First-principles data

| Formula | Symmetry | Case | Method | Remark | Result |
|---|---|---|---|---|---|
| Lu2CrO6 | I-42m | +1.5% shear strain between [110] and [001] | GGA-PBEsol | - | E(ε) − E(0) 0.225 meV atom⁻¹; τ_shear 0.377 GPa |
| wurtzite CdS | P63mc | +2% uniaxial strain along [0001], other dimensions held | GGA-PBEsol | - | E(ε) − E(0) 2.894 meV atom⁻¹; uniaxial stress (tension positive) 1.870 GPa |
| SiS2 | Pna21, no. 33 | +1.5% (001) biaxial strain, out-of-plane dimension fixed | GGA-PBEsol | - | E(ε) − E(0) 1.909 meV atom⁻¹; mean in-plane normal stress in the tension-positive convention 0.907 GPa |
| Ga5AlP4Sb2 | Pmm2 | -1.5% biaxial strain in the (001) plane | GGA-PBEsol | - | E(ε) − E(0) 3.833 meV atom⁻¹; mean in-plane normal stress in the tension-positive convention -1.837 GPa |
| Pb3Sn2Se4Te | R3m | +6.75% shear strain between [0001] and [1-100] | GGA-PBEsol | - | E(ε) − E(0) 20.17 meV atom⁻¹; τ_shear 3.293 GPa |
| Hf4SnPbAs6 | I-42m, no. 121 | +0.8% equibiaxial strain in (100) | HSE | - | E(ε) − E(0) 2.179 meV atom⁻¹; mean in-plane normal stress in the tension-positive convention 2.004 GPa |
| MgZnGeS4 | I-4 | +2.4% uniaxial strain along [110] | r²SCAN | - | E(ε) − E(0) 2.509 meV atom⁻¹; uniaxial stress (tension positive) 1.521 GPa |
| Ca3GaO | Pm-3m, no. 221 | -0.8% equibiaxial strain in (001) | HSE | doubtful: the k-mesh, or the interpolation on it, may be too coarse | E(ε) − E(0) 1.113 meV atom⁻¹; mean in-plane normal stress in the tension-positive convention -0.977 GPa |
| Be2Zn3Se4Te | R3m | -1% biaxial strain in the (11-20) plane | SevenNet-0+D3(BJ) (machine-learned potential) | - | E(ε) − E(0) 1.437 meV atom⁻¹; mean in-plane normal stress in the tension-positive convention -1.082 GPa |
| ordered Hg0.25Mg0.75Te | Amm2, no. 38 | uniaxial strain ∥ [001]: +1% | r²SCAN | - | E(ε) − E(0) 0.239 meV atom⁻¹; uniaxial stress (tension positive) 0.228 GPa |
| SrBeSbH | P3m1, no. 156 | uniaxial strain ∥ [0001]: -1.5% | DFT-LDA | - | E(ε) − E(0) 0.963 meV atom⁻¹; uniaxial stress (tension positive) -1.145 GPa |
| RbLiGeF6 | P312 | +2.4% shear strain between [0001] and [1-100] | PET-MAD-S 1.6 (machine-learned potential) | - | E(ε) − E(0) 0.451 meV atom⁻¹; τ_shear 0.391 GPa |
| Sr2Au3Ge | R-3m | +1.5% biaxial strain in the (0001) plane | MACE-MPA-0 (machine-learned potential) | - | E(ε) − E(0) 2.036 meV atom⁻¹; mean in-plane normal stress in the tension-positive convention 0.929 GPa |
| Nb3CuAu2Zn6 | Cmmm | -3.6% uniaxial strain along [010] | vdW-DF2 | doubtful | E(ε) − E(0) 3.038 meV atom⁻¹ |
| MgCdS2 | P-4m2 | -2.4% biaxial strain in the (001) plane | TPSS | - | E(ε) − E(0) 4.381 meV atom⁻¹; mean in-plane normal stress in the tension-positive convention -1.218 GPa |
| Co3CuAl2 | P4mm | +1.5% biaxial strain in the (001) plane | MACE-MPA-0 (machine-learned potential) | - | E(ε) − E(0) 1.859 meV atom⁻¹; mean in-plane normal stress in the tension-positive convention 1.721 GPa |
| Li2BaTiO4 | I-42m, no. 121 | uniaxial strain ∥ [001]: -0.75% | r²SCAN | - | E(ε) − E(0) 0.233 meV atom⁻¹; uniaxial stress (tension positive) -0.759 GPa |
| rutile SnO2 | P42/mnm, no. 136 | +1% equibiaxial strain in (100) | r²SCAN | - | E(ε) − E(0) 2.000 meV atom⁻¹; mean in-plane normal stress in the tension-positive convention 2.834 GPa |
| Fe3Ge | Pm-3m | +1.6% biaxial strain in the (001) plane, other dimensions held | SevenNet-l3i5 (machine-learned potential) | - | E(ε) − E(0) 5.980 meV atom⁻¹; mean in-plane normal stress in the tension-positive convention 4.869 GPa |
| ordered Rb0.5K2.5P | P3m1, no. 156 | +1.5% (0001) biaxial strain, out-of-plane dimension fixed | DFT-LDA | - | E(ε) − E(0) 1.950 meV atom⁻¹; mean in-plane normal stress in the tension-positive convention 0.653 GPa |
| Mg2PbSiSb4 | I-4 | +1.6% biaxial strain in the (001) plane | optB88-vdW | - | E(ε) − E(0) 2.281 meV atom⁻¹; mean in-plane normal stress in the tension-positive convention 0.667 GPa |
| KTlCu4Nb2S8 | Pm, no. 6 | +1% equibiaxial strain in (100) | GGA-PBEsol | - | E(ε) − E(0) 0.579 meV atom⁻¹; mean in-plane normal stress in the tension-positive convention 0.393 GPa |
| AlBNAs | R3m, no. 160 | -1% equibiaxial strain in (11-20) | MS2 | - | E(ε) − E(0) 3.165 meV atom⁻¹; mean in-plane normal stress in the tension-positive convention -4.067 GPa |
| B4PAsSb2 | I-42m, no. 121 | +3% (001) biaxial strain, out-of-plane dimension fixed | SevenNet-l3i5 (machine-learned potential) | - | E(ε) − E(0) 24.63 meV atom⁻¹; mean in-plane normal stress in the tension-positive convention 8.087 GPa |